DFT results

At the r2SCAN level, MnZn2Ga intermetallic (I4/mmm) shows a N(EF) of 0.41 per eV per atom.
At the r2SCAN level, Zr2Ti5Co2Pd intermetallic (P4/mbm) shows a N(EF) of 1.06 per eV per atom.